Computed values

compound & space group & system & functional & remark & result \\
\hline
Sc-Rh-Ag compound Sc$_{3}$Rh$_{2}$Ag & P4/mmm & neutral missing silver atom, relative to the pure elements, supercell of 24 atoms & r2SCAN+SOC & doubtful & energy of formation 1.19 eV \\
TaZr$_{3}$Se$_{7}$Te & Cm & free-standing 2D crystal, layer count 1 & MACE-MPA-0 (machine-learned potential) & doubtful: it includes the strain energy of another functional's geometry & ΔE$_{f}$ -1.13 eV/atom \\